First-principles data

bare (100) face of TiN, reaction [CH3O]* + Mo(cht)(CO)3 → [CH3O]Mo(cht)(CO)2* + CO (Mo(cht)(CO)3 = tricarbonyl(cycloheptatriene)molybdenum) at a full inhibitor layer of trimethoxy(propyl)silane (bound by Si(nPr)(OMe)3 → SiC5H13O2* + CH3O*; 1.7 per nm²), 1.78 nm² surface unit cell
functional: rev-vdW-DF2//r2SCAN+rVV10
remark: not checked against measurements; a spectator ligand has slipped on or left its metal
reaction energy from the separated reactants to the adsorbed products: 1.20 eV

clean (110) facet of Mo, reaction [C4H9S]* + Si(OH)(OtBu)3 → OH* + [C4H9S]Si(OtBu)3 (Si(OH)(OtBu)3 = tris(tert-butoxy)(hydroxy)silane) at a full inhibitor layer of butanethiol (bound by BuSH → C4H9S* + ½ H2; 5.9 per nm²), 10 Pa gas pressure, 1.54 nm² cell
functional: transition-state theory on rev-vdW-DF2//r2SCAN+rVV10
remark: not checked against measurements; a surface atom is drawn up, over an unknown barrier; an inhibitor lifts off the surface, over an unknown barrier; from a constrained structure, not a true saddle; the final products' energy is unknown; with estimated vibrations
lg(r_net / s⁻¹) per site, competing pathways excluded, T = 150 °C: -103.6
lg(r_net / s⁻¹) per site, competing pathways excluded, T = 250 °C: -84.5
lg(r_net / s⁻¹) per site, competing pathways excluded, T = 350 °C: -71.5